First-principles data

## ordered CsBr₀.₅Cl₀.₅ (P4/mmm, no. 123)
r2SCAN meta-GGA results
harmonic mean of the directional hole effective masses: 1.172 m0
highest Γ-point phonon frequency of the simulation cell: 99.91 cm^-1
mixing enthalpy with respect to Pm3̄m CsCl and Pm3̄m CsBr: 8.251 meV atom⁻¹

## ordered Al₀.₈₇₅In₀.₁₂₅P₀.₂₅As₀.₂₅Sb₀.₅ (Cm, no. 8)
PBE+D3 results
harmonic mean of the directional hole effective masses: 0.246 m0
mixing enthalpy with respect to Pm In₄PAsSb₂ and Pm Al₄PAsSb₂: 11.93 meV atom⁻¹

## CaPbTi₂O₅S (Amm2, no. 38)
PW91 results
remark: doubtful
harmonic mean of the directional hole effective masses: 1.186 m0

## β-Y2Si2O7 (C2/m)
SCAN results
harmonic mean of the directional hole effective masses: 2.574 m0

## LaAlTa2O8 (Cm)
DFT (PBE) results
remark: doubtful
harmonic mean of the directional hole effective masses: 3.189 m0

## Zr2SnGeO8 (Immm)
DFT-LDA results
harmonic mean of the directional hole effective masses: 1.637 m0
highest Γ-point phonon frequency of the simulation cell: 785.7 cm^-1

## Li₄H₃O₃Br (P2₁/m, no. 11)
DFT (PBEsol) results
harmonic mean of the directional hole effective masses: 3.040 m0

## Ge3Sb2Se3Te3 (Cm)
SCAN results
harmonic mean of the directional hole effective masses: 0.211 m0

## GeSn₂N₄ (I4̄2d, no. 122)
GLLB-SC results
remark: doubtful
harmonic mean of the directional hole effective masses: 1.587 m0

## ordered WSe₁.₇₅S₀.₂₅ (R3m, no. 160), 2D slab, 2-layer
r2SCAN+D3(BJ) results
harmonic mean of the directional hole effective masses: 1.173 m0

## ordered MoS₁.₅Te₀.₅ (Cm, no. 8)
GLLB-SC results
harmonic mean of the directional hole effective masses: 1.026 m0

## ZrSSe (C2/m)
r2SCAN+D3(BJ) results
remark: doubtful
harmonic mean of the directional hole effective masses: 0.436 m0

## ordered W₀.₅Mo₀.₅O₃ (Pm, no. 6)
vdW-DF results
remark: doubtful
harmonic mean of the directional hole effective masses: 1.820 m0

## Cs₂Rb₂IrCuC₄ (P3m1, no. 156)
DFT (PBEsol) results
harmonic mean of the directional hole effective masses: 0.641 m0
mixing enthalpy with respect to P3̄m1 Rb₄IrCuC₄ and P3̄m1 Cs₄IrCuC₄: 4.725 meV atom⁻¹

## ordered Cd₀.₈Hg₀.₂S (R3m, no. 160)
PBEsol+D3(BJ) results
harmonic mean of the directional hole effective masses: 0.240 m0

## ordered In₀.₂₅Al₀.₇₅As₀.₂₅P₀.₂₅Sb₀.₅ (Cm, no. 8)
DFT (PBEsol) results
harmonic mean of the directional hole effective masses: 0.166 m0
Voigt–Reuss–Hill shear modulus: 31.65 GPa
Young's modulus E in the Hill approximation: 80.89 GPa
highest Γ-point phonon frequency of the simulation cell: 382.4 cm^-1

## Mg2Zn2SiGeO8 (Cm)
r2SCAN meta-GGA results
remark: doubtful
harmonic mean of the directional hole effective masses: 1.584 m0

## hexagonal GaS, 2D slab, 3-layer
revPBE+D3(BJ) results
harmonic mean of the directional hole effective masses: 4.850 m0

## In3Sb3SeS8 (Cm)
PBE+D3(BJ) results
remark: doubtful
harmonic mean of the directional hole effective masses: 0.851 m0

## ordered Ga₀.₅Al₀.₅Sb₀.₂₅As₀.₇₅ (R3m, no. 160)
DFT-LDA results
remark: doubtful: the gap is so narrow that the bands may be inverted
harmonic mean of the directional hole effective masses: 0.169 m0

## Na₅Ag₃Se₄ (P4̄3m, no. 215)
DFT (PBEsol) results
harmonic mean of the directional hole effective masses: 0.260 m0
Voigt–Reuss–Hill shear modulus: 18.15 GPa
Young's modulus E in the Hill approximation: 47.60 GPa
highest Γ-point phonon frequency of the simulation cell: 236.1 cm^-1
mixing enthalpy with respect to Fm3̄m Na₂Se and Fm3̄m Ag₂Se: -8.857 meV atom⁻¹
ν (Hill average): 0.311

## GaAlAsSb (P3m1)
DFT (PBEsol) results
remark: doubtful: the gap is so narrow that the bands may be inverted
harmonic mean of the directional hole effective masses: 0.128 m0

## Zn₃Cd₂HgS₆ (P1, no. 1)
r2SCAN meta-GGA results
harmonic mean of the directional hole effective masses: 0.397 m0
mixing enthalpy with respect to Cm ZnHgS₂ and Cm ZnCdS₂: 0.552 meV atom⁻¹

## 2H-MoTe₂
DFT (PBEsol) results
harmonic mean of the directional hole effective masses: 1.471 m0